Simulation summary

- cubic PbZrO₃: SCAN (remark: doubtful) hole effective mass (harmonic mean over directions) 1.589 m₀